Crystal & Symmetry & System & Method & Remark & Result \\
\hline
aqueous cleavage of the Si-Si bond of Si(NH2)3-SiH3 (a cluster model of silicon-rich nitride) by water & - & in neat water with 3 additional explicit waters, associative route & LC-ωPBE-D3(BJ)/SMD//B3LYP-D4 & this method missed its lab check; the change with temperature is unreliable & decadic logarithm of the Eyring–Polanyi rate per bond in s⁻¹ at 80 °C in neat water 0.5; decadic logarithm of the Eyring–Polanyi rate per bond in s⁻¹ at 160 °C in neat water 1.8 \\
β-Si3N4(0001) with 6.0 NH2 and 6.0 NH per nm² & - & reaction N-SiH2(NHtBu)* + NH2 → N-SiH(NH2)(NHtBu)* + H (ligand's substitution by a radical; following N-H* + SiH2(NHtBu)2 → N-SiH2(NHtBu)* + tBuNH2; the grafted Si is bonded to one NH of the surface), 1.50 nm² cell & RPBE//r2SCAN+rVV10 & not checked against measurements & reaction energy from separated reactants to separated products -0.37 eV \\
clean p(2×2)-reconstructed Si0.5Ge0.5(100) surface with asymmetric dimers & - & C atom (in C2H5Zn; bonded to 2 H, C and Zn) of reacted ZnEt2 (split into C2H5Zn (on Ge) and C2H5 (on Si)), adsorbed at an areal density of 0.82/nm² & r2SCAN ΔSCF on r2SCAN+rVV10 geometries & not checked against measurements; one random arrangement of the alloy; other products may be lower & ΔBE(C 1s) relative to C bonded to 2 H, C and Zn in gaseous ZnEt2 -0.67 eV; initial-state part of the C 1s binding-energy shift relative to C bonded to 2 H, C and Zn in gaseous diethylzinc 1.02 eV; final-state (screening) part of the C 1s shift (relative to C bonded to 2 H, C and Zn in gaseous ZnEt2) -1.69 eV \\
pre-reaction complex of the gas-phase ligand exchange TaH(CH3)2Cl2 + AlH3 → TaH2(CH3)Cl2 + AlH2(CH3) & - & singlet state & r2SCAN-D4//ωB97X-D3(BJ) & not checked against measurements & relative enthalpy ΔH at 298 K (isolated reactants taken as zero) -113.7 kJ mol⁻¹ \\
SiH3CH3* → SiH2CH3* + H* over Si-terminated tetragonal MoSi2(112) in the presence of 4.0 N(CH3)2 per nm² & - & cell cross-section 1.24 nm^2 & RPBE//rev-vdW-DF2 & the barrier may be too high, as the path starts above the reactants' lowest state; the saddle has no imaginary mode on a rigid slab; the barrier may be too low, as DFT didn't follow the whole path; it binds differently on the clean surface & change in transition-state energy from the clean surface, with both energies relative to the gas 1.39 eV \\
hexagonal La2O3 & - & Y dopant on a La site neighboring a Zr dopant on a La site, charge +1, on the O site with 4 La at 2.37 to 2.45 Å, atom: O with 1 Zr at 2.18 Å, 1 Y at 2.52 Å and 4 La at 2.67 to 3.23 Å, 2.2 Å from the defect & DFT-r2SCAN & - & ground-state Bader charge of O -1.43 e; change in O Bader charge relative to the perfect crystal 0.01 e \\
second transition state in the aqueous cleavage of the Ge-N bond of Ge(OH)3-NHGeH3 (a cluster model of germanium oxynitride) by water & - & 3 further explicit waters, in pure water, associative path; at this point: Ge-N breaks & ωB97M-V/SMD//B3LYP-D4 & - & Ge-N WBO (bond to leaving group) 0.05; IAO-derived charge of the germanium center 1.77 e; IAO atomic charge on the departing N atom -0.96 e \\
Si(GeH3)3-H + H2O2 + HF in water, oxidation at the Si-H bond (cluster model of SiGe) & - & 3 extra explicit H2O, preassociated etchant at 1 mol/L, concerted oxidation & PBE0-D3(BJ)/SMD//B3LYP-D4 & this method missed its lab check & Gibbs free energy of association of the separated reactants into the reactant complex at 25 °C 17.5 kJ mol⁻¹; relative Gibbs free energy of the TS (separated reactants = 0, 25 °C, forms Si-O and H-O, breaks Si-H and O-O, transfers 4 H) 131.7 kJ mol⁻¹; G_rel of the product complex (25 °C, reference: infinitely separated reactants) -384.8 kJ mol⁻¹ \\
rutile GeO2 & P42/mnm & interstitial Ca, in the lowest form on its migration path & DFT-HSE06 & a rival form or path lies close; not checked against measurements & lowest principal value of the elastic dipole tensor for q = +2, E_F = E_VBM (positive = expansive) 29.1 eV; intermediate principal double-force moment of the defect (elastic dipole, positive = expansive), charge +2, Fermi level at the top of the valence band 36.6 eV; largest principal value of the elastic dipole tensor in charge state +2 with the Fermi level at the VBM (positive for lattice expansion) 49.7 eV \\
Ta2N & P-3m1 & suspended 1.15 nm diameter [2-1-10]-oriented nanowire, Ta16N8 per period, 24 atoms in total & DFT-r2SCAN & this method missed its lab check on elements' work functions; magnetic here, unlike the bulk, perhaps spuriously & WF 4.28 eV \\
single-layer Ga2Te3 with an α-In2Se3-type structure & - & in a form that is polar, but stacked as AbBaC, on the polar form's lattice & DFT-PBEsol & not checked against measurements; the gap closes away from the polar form, so it's sensitive to the k-mesh; the polar form is unstable & ΔE relative to the polar phase 18.45 meV per 5-atom cell \\
H-decorated O vacancy near the interface of amorphous ZrO2 on amorphous Al2O3 & - & 0.9 Å into the a-Al2O3 from interface 1 & HISS & one site in one model; the glass itself may hold the carrier; a nearby site is lower; a lower state of another sort isn't counted; the same calculation in HSE06 missed its lab check & thermodynamic charge-state transition energy (+1/0) measured from the valence band top of amorphous ZrO2 5.32 eV \\
amorphous Ga-Zn oxide (Ga:Zn = 1:2) & - & O atom (bonded to 1 Ga and 2 Zn; 3.10 Å from the defect) at an O vacancy holding two H (charge 0; as two H on metals; the missing O was bonded to 1 Ga and 3 Zn; nearest metals Ga at 1.7 Å, Zn at 2.2 Å, Zn at 2.4 Å, Zn at 2.5 Å and Zn at 3.3 Å) & DFT-r2SCAN & not checked against measurements; a learned potential made the glass; includes a lasting rearrangement of the glass; with the core hole its sign may differ & initial-state chemical shift of the O 1s binding energy from its mean in the defect-free film -0.49 eV; ΔE_B(O 1s, initial state) with respect to the same site in the defect-free cell 0.12 eV \\
amorphous SiO2 capped with amorphous Al2O3 & - & O atom (bonded to 1 H at 1.01 Å and 2 Al at 1.75 to 1.85 Å; bonded to the added H; 2.3 Å into the amorphous Al2O3 from the interface) at an O vacancy with added 2 H (charge +4; 2.0 Å into the amorphous Al2O3 from the interface) in a stack & r2SCAN ΔSCF on HSE06 geometries & atoms' shifts narrowly missed their lab check; one small model of the interface; includes a wider rearrangement of the stack; an unsure alignment; atoms move off their sites; the passivant doesn't stay bonded at the defect & O 1s binding energy shift with respect to the same atom without the defect 3.84 eV \\
otherwise H-covered Si(110) & - & band of the Si-H stretch of SiH bonded to three Si (2 modes per cell) at the reacting site after the step SiH2Cl2(g) → SiH2Cl* + Cl* (at two bonded surface atoms (bare Si and bare Ge)), 1.3 nm² cell & DFT-PBEsol & not checked against measurements; the product may have lower forms; rough, from few k-points & in-plane IR intensity per cell (x + y) 66 km/mol \\
ZrHfO4 & Pc & W dopant on a Hf site neighboring H at an interstitial site, polar orthorhombic phase, Hf and Zr in alternate (001) planes, charge -1, spin 1, about C1 symmetry, nucleus: O with 1 W at 2.10 Å, 1 Hf at 2.14 Å and 1 Zr at 2.14 Å, 2.1 Å from the atom with the most spin & DFT-HSE06 & - & ¹⁷O A_iso -0.19 MHz; anisotropic ¹⁷O hyperfine coupling constant b (A∥ = a + 2b) -2.92 MHz; ¹⁷O quadrupole coupling constant -2.46 MHz; η_EFG 0.86; integrated spin magnetization in the atom's Voronoi volume 0.065 electrons; local p-channel spin population (PAW-sphere projection) 0.018 electrons \\
ferroelectric orthorhombic HfO2 & - & Ti dopant on a Hf site neighboring H at an interstitial site, charge -3, C1 symmetry, local vibrational mode: the 3rd highest of 3 & DFT-r2SCAN & - & fractional contribution of the defect's hydrogen atom to the kinetic energy of the mode 0.90; mode kinetic energy fraction on O at 2.18 Å from the defect's H 0.04; mode kinetic energy fraction on O at 2.30 Å from the defect's H 0.03 \\
amorphous In-Ga-Zn-O (In:Ga:Zn = 1:3:6) & - & Ga atom (bonded to 4 O at 1.79 to 1.92 Å), melt-quench model no. 8, without defects & LAK on r2SCAN geometries & such values missed their lab check; a learned potential made the glass & ⁷¹Ga quadrupole coupling constant (C_Q) 16.1 MHz \\
RuSi & Pm-3m & Nb diffusion via vacancies, replacing silicon, with a silicon-site vacancy as its partner & PBEsol on r2SCAN geometries & the same calculation in r2SCAN missed its lab check; may not be converged with the cell's size & activation energy of diffusion at a fixed vacancy concentration 3.76 eV \\
amorphous In-Ga-Zn-O (In:Ga:Zn = 3:2:1) & - & O atom (bonded to 1 In and 2 Ga; 2.93 Å from the defect) at interstitial H (charge +1; as a hydroxyl; nearest metals Ga at 2.3 Å, Zn at 2.5 Å, Ga at 2.7 Å, In at 2.7 Å and Ga at 3.0 Å) & DFT-r2SCAN & such values missed their lab check; a learned potential made the glass & nuclear quadrupole coupling constant C_Q of ¹⁷O 5.00 MHz; quadrupolar asymmetry 0.68 \\
NbSi2 & P6222 & off-center substitutional N at the Si site & DFT-r2SCAN & not checked against measurements & ΔE_f relative to the most stable N site (Nb-rich limit set by E_f = 0 for a native defect) 0.05 eV; ΔE_f relative to the most stable N site (Si-rich limit set by E_f = 0 for a native defect) 3.12 eV; defect formation energy relative to the lowest-energy N site, with chemical potentials halfway between their extremes 1.19 eV \\
Ta(N(CH3)2)4(NH3)(ads) → Ta(N(CH3)2)3(NH3)(ads) + N(CH3)2(ads) on the N-terminated ε-TaN(10-11) surface & - & - & rev-vdW-DF2 & - & Ta-N bond length in the transition state (breaking bond) 2.75 Å; imaginary frequency of the transition state (magnitude, rigid slab) 55 cm-1; net adsorbate charge at the transition state from Bader analysis 0.26 e; ZPE difference between transition state and initial state -0.06 eV \\
an extra Cl atom in amorphous Ta4N & - & in one cell, at the highest saddle of the easiest endless path, with nearby atoms Ta 2.26, Ta 2.26, Ta 2.40, Ta 2.44 Å away, without zero-point energy & PBEsol on rescaled r2SCAN geometries & not checked against measurements; for H in metallic glasses such barriers are mostly above the measured ones; a learned potential made the glass & permeation activation energy E_P per atom with respect to Cl2 gas 1.76 eV \\
GaSb (space group F-43m) doped with 2.7×10²⁰ cm⁻³ Se occupying 1.56% of the Sb sublattice & - & ordered neutral dopants, lattice constants fixed at pristine r2SCAN+rVV10 values & DFT-r2SCAN & the same calculation in HSE06 missed its lab check & relative SOC correction to m_opt for the undoped host with rigid bands at the same electron concentration n 1 % \\